Calculated properties

| compound | symmetry | system | theory | remark | enthalpy of formation [eV atom⁻¹] | experiment |
|---|---|---|---|---|---|---|
| monoclinic HfZrSe6 | Pm, #6 | - | DFT (PBE) | doubtful: it includes the strain energy of another functional's geometry | -1.04 | - |
| GeP | - | 2D form | DFT (PBE) | - | -0.02 | - |
| tetragonal Zn2In2Se3S | P4/mmm, #123 | - | DFT-LDA | - | -0.46 | - |
| trigonal BaGa3Sn2 | P-3m1, #164 | - | DFT (PBEsol) | - | -0.34 | - |
| hexagonal Al4B4N4AsP3 | P-6m2, #187 | - | PBE+D3(BJ) | - | -0.38 | - |
| CdHg6Se2Te5 | R3m | - | DFT (PBEsol) | - | -0.20 | - |
| rhombohedral GeSb2Te4 | R3m, #160 | - | vdW-DF2 | - | -0.12 | GeSb2Te4 (layered tetradymite-like, R-3m): formation enthalpy -79.14 kJ/mol (298 K, silver-saturated, extrapolated from 455-505 K, EMF of galvanic cells) |
| ZnAlCrS4 | Imma | - | DFT (PBE) | - | -0.91 | - |